ReSSe, 2D sheet; PBE (remark: without LO-TO splitting); highest-frequency Γ mode without LO–TO splitting: 365 cm-1